Q: What does DFT-HSE06 give for monoclinic PbPtI6 (space group No. 15)?
A: The calculated band gap is 1.1 eV.

Q: What does DFT-r2SCAN give for Th6Pd5Ag3 (space group R3)?
A: The ρ_calc is 11.24 g/cm3, the cohesive energy (E_coh) is 5.15 eV/atom and the DOS at the Fermi level is 0.732 per eV per atom.

Task: estimate the DFT-r2SCAN result for orthorhombic ZrPdSb (space group No. 62).
Answer: formation energy -0.8 eV/atom

Task: estimate the DFT-r2SCAN result for tetragonal Ca2NiH6 (space group No. 139).
Answer: formation energy -0.5 eV/atom

Q: What does r2SCAN+rVV10 give for trigonal Cs2PtF6 (space group No. 164)?
A: The ρ_calc is 5.92 g/cm3, the E_hull (compound itself excluded from the hull) is -74 meV atom⁻¹ and the cohesive energy (E_coh) is 3.89 eV/atom.

Task: estimate the r2SCAN+rVV10 result for monoclinic Sn2BrCl3 (space group No. 11).
Answer: atomic volume 27 Å^3/atom

Q: What does DFT-HSE06 give for La2Zr2O7 pyrochlore?
A: The calculated band gap is 5.6 eV.

Task: estimate the DD-r2SCANH with spin-orbit coupling result for tetragonal Li2Zn2Ga3P5 (space group No. 119).
Answer: calculated band gap 1.8 eV

Task: estimate the r2SCAN+rVV10 result for NaSn2Br5 (space group C2/c).
Answer: min. optical phonon freq. (Γ point) 10 cm-1, highest zone-centre phonon wavenumber with the longitudinal-optical (LO) correction 206 cm-1 and mean polar phonon frequency 29 cm-1

Task: estimate the DFT-r2SCAN result for monoclinic Sr3RuRh5P6 (space group No. 5).
Answer: atomic volume 18 Å^3/atom

Task: estimate the DFT-r2SCAN result for cubic MoZn3 (space group No. 221).
Answer: hyperbolic bandwidth 0.00 eV, chroma in the L*a*b* color space 8, CIELAB L* 71, a* (redness/greenness) 1, b* value -8 and smallest principal plasma frequency ħω_p 4.02 eV

Task: estimate the DFT-r2SCAN result for trigonal Li6BaAl2 (space group No. 164).
Answer: calculated band gap 0.0 eV